First-principles data

1. the reaction H2O* + O* → 2 OH* on Mo(110): rev-vdW-DF2 (remark: this method missed its lab check; a lower minimum lies just before the saddle) E$_{TS}$ − E$_{IS}$, with the reactants adsorbed separately as the initial state 0.23 eV
2. one Li atom on free-standing monolayer 1H-MoS2 with one S vacancy in the upper face, at 2% biaxial tension: RPBE on r²SCAN+rVV10 geometries (remark: not checked against measurements; assumes that the spin changes freely) permeation barrier through the sheet from the upper side, relative to the adsorption site where the atom lands 4.36 eV, activation energy for passing through the sheet from below, starting from the landing site 4.28 eV
3. clean Ir(111), O atom (bonded to C, and to Ir of the surface) of intact adsorbed HCOOH, coverage 0.98 × 10¹⁴ cm⁻²: r²SCAN on r²SCAN+rVV10 geometries Bader charge on O in the ground state -1.15 e, O Bader charge (core-hole state, incl. hole charge) -0.72 e, increase in the adsorbate's Bader electron population with the core hole (an overestimate of the charge transfer) 0.59
4. a-In-Ga-O (cation ratio In:Ga = 1:1), H atom (of a hydroxyl; nearest O at 1.002 and 1.55 Å; its O has Ga at 1.88 Å (which has 4 O), Ga at 1.96 Å (6 O)) at interstitial H (charge -1; as a hydroxyl; nearest metals Ga at 2.4 Å, Ga at 2.4 Å, Ga at 2.6 Å, In at 2.9 Å and In at 3.1 Å): r²SCAN (remark: such values missed their lab check, which had only other elements; a learned potential made the glass; it may ionize in a larger cell; metals trap two of the electrons, and in HSE06 such forms are almost never as stable as charge +1; includes a lasting rearrangement of the glass) ²H quadrupolar coupling constant (C_Q) 0.177 MHz, asymmetry η$_{Q}$ of the quadrupole coupling tensor 0.11
5. interstitial H in amorphous In-Ga-Zn oxide (In:Ga:Zn = 2:1:3), 162-atom sample no. 4: HSE (remark: a learned potential made the glass; the activation energy is too high, to judge by measurements; the highest saddle's energy is only estimated) long-range migration barrier from the lowest-energy site, charge state +1 1.32 eV
6. Pbcn-phase HfO$_{2}$ with Bi substituting 6.25% of the cations, compensated by O vacancies at 1.56% of O sites, zero stress, one Hf$_{30}$Bi$_{2}$O$_{63}$ special quasirandom structure (SQS): HSE06 on r²SCAN+rVV10 geometries (remark: not checked against measurements) theoretical band gap (counting any defect levels) 4.2 eV
7. amorphous SiO$_{2}$ surface bearing 4.1 OH groups per nm², reaction Ru(tmm)(CO)3 → Ru(tmm)(CO)2* + CO (Ru(tmm)(CO)3 = tricarbonyl(trimethylenemethane)ruthenium), 1.45 nm² surface unit cell: HSE06-D3(BJ)//r²SCAN+rVV10 (remark: r2SCAN+rVV10 missed its lab check on barriers; one patch of a glass that a learned potential made; the saddle may be that of another motion; the slab has a lower form) apparent activation energy relative to the separated reactants 0.94 eV
8. clean β2(2×4)-reconstructed GaAs(001), reaction Ga(CH3)3(g) → Ga(CH3)2* + CH3* (dissociative adsorption) at the two atoms of one dimer (bare As and bare As), top dimer, 2.55 nm² surface cell: HSE06-D3(BJ)//r²SCAN+rVV10 (remark: r2SCAN+rVV10 missed its lab check on barriers; a barrierless path may exist) E$_{a}$ (relative to the adsorbed state) 1.37 eV, TS energy vs. separated reactants 0.61 eV, energy barrier of the reverse step 2.08 eV, overall activation energy, largest rise from any state to a later one 1.37 eV